Calculated properties

hybrid DFT (HSE06) run on Ge (germanium), vacancy-hydrogen pair (V_Ge–H_i), net magnetization 0 μB (q = -1), 1 μB (q = -2) (remark: the spin is unsure) finished: transition level above valence band (-1/-2) = 0.40 eV, transition level below conduction band (-1/-2) = 0.39 eV
G0W0@r²SCAN + r²SCAN relaxation energies run on Si2ON2 (disilicon dinitride oxide) (Cmc2_1), zirconium atom occupying a silicon lattice site (Zr_Si) (remark: less sure for a partly filled d or f shell; the host's gap may be too narrow; not converged with the cell's size; not checked against measurements) finished: transition level above valence band (0/-2) = 6.00 eV
hybrid DFT (HSE06) run on GeSi3 (P-4m2), iron atom occupying a germanium lattice site (Fe_Ge), ordered phase of the alloy (remark: less sure for a partly filled d or f shell; this method missed its lab check) finished: transition level above valence band (0/-1) = 0.60 eV, transition level below conduction band (0/-1) = 0.32 eV
HSE06 + a hydrogenic model with r²SCAN's band mass run on rutile GeO2 (P42/mnm), F on O's site (remark: the host's gap may be too narrow; this method missed its lab check) finished: transition level above valence band (+1/0) = 3.78 eV, transition level below conduction band (+1/0) = 0.02 eV
r²SCAN+rVV10 run on free-standing 1T-SnS2 monolayer with an C interstitial inside the layer (remark: such values missed their lab check) finished: transition level above valence band (+2/+1) = 0.80 eV, transition level below conduction band (+2/+1) = 1.15 eV, transition level relative to the vacuum level (+2/+1) = -6.31 eV
dielectric-dependent range-separated hybrid r²SCAN run on interstitial W inside the layer in free-standing monolayer WSe2 (2H) under 4% biaxial tension (remark: the same atoms are lower as another defect; such values missed their lab check) finished: transition level above valence band (0/-1) = 1.77 eV, transition level below conduction band (0/-1) = 0.18 eV, transition level relative to the vacuum level (0/-1) = -4.08 eV
r²SCAN+rVV10 with spin–orbit coupling run on Se_W in free-standing monolayer Janus 2H-WSSe (remark: such values missed their lab check) finished: transition level above valence band (+1/0) = -0.09 eV, transition level below conduction band (+1/0) = 1.67 eV, transition level relative to the vacuum level (+1/0) = -5.51 eV, transition level above valence band (0/-1) = 1.08 eV, transition level below conduction band (0/-1) = 0.50 eV, transition level relative to the vacuum level (0/-1) = -4.35 eV
HISS run on HfZrO4 (hafnium zirconate) (Pc), platinum atom occupying a hafnium lattice site (Pt_Hf), net magnetization 1 μB (q = -5), 0 μB (q = -6) (remark: it has rearranged away from the named sites; one charge is never the lowest (negative U); an unsure charge correction; this method missed its lab check) finished: transition level above valence band (-5/-6) = 4.97 eV, transition level below conduction band (-5/-6) = 1.52 eV
hybrid DFT (HSE06) run on Si (elemental silicon), substitutional molybdenum (Mo_Si), net magnetization 2 μB (q = 0), 1 μB (q = -1) finished: transition level above valence band (0/-1) = 1.11 eV, transition level below conduction band (0/-1) = 0.03 eV; vs observed: Si (Fd-3m): defect level above the valence band = 0.3 eV (for Mo, acceptor)
DD-RSH-CAM run on ZrO2 (P42/nmc), Pt on Zr's site (remark: spin-orbit coupling matters here, and is left out; less sure for a partly filled d or f shell; a charge may not be stable) finished: transition level above valence band (+5/+4) = 1.43 eV, transition level below conduction band (+5/+4) = 5.24 eV, transition level above valence band (+4/+3) = 1.46 eV, transition level below conduction band (+4/+3) = 5.21 eV
DFT (r2SCAN) run on Ge interstitial in a-SiO2, mean of per-cell minimum-energy sites (remark: not checked against measurements; a learned potential made the glass; charge or spin leaves the guest in some cells; inside a band) finished: transition level above valence band (+3/+2) = -1.40 eV
DD-PBE0 on r²SCAN geometries run on an extra In atom in silicon-rich hydrogenated amorphous silicon nitride (SiN:H) with 13% H, mean over cells' lowest sites (remark: not checked against measurements; the glass is a bond-switching model; charge or spin leaves the guest in some cells) finished: transition level above valence band (+1/0) = 2.67 eV
DD-r²SCAN run on zinc-blende SiGe (F-43m), Nb on Si's site, an ordered alloy, net spin 0 μB at charge +1 and 1 μB at charge 0 finished: transition level above valence band (+1/0) = 0.00 eV, transition level below conduction band (+1/0) = 1.10 eV
DD-RSH-CAM run on GaP (gallium monophosphide), chlorine atom occupying a phosphorus lattice site (Cl_P) (remark: a charge may not be stable) finished: transition level above valence band (0/-2) = 2.27 eV, transition level below conduction band (0/-2) = 0.04 eV
hybrid DFT (HSE06) run on hexagonal BN, Zn substituting for B (remark: the host's gap may be too narrow; not checked against measurements) finished: transition level above valence band (0/-1) = 1.92 eV, transition level below conduction band (0/-1) = 3.60 eV
rev-vdW-DF2 run on Se-for-Ge substitution in suspended single-layer GeSe with puckered (phosphorene-like) structure (remark: a carrier spreads over the cell; the same atoms are lower as another defect; such values missed their lab check) finished: transition level above valence band (0/-1) = 0.37 eV, transition level below conduction band (0/-1) = 0.82 eV, transition level relative to the vacuum level (0/-1) = -4.34 eV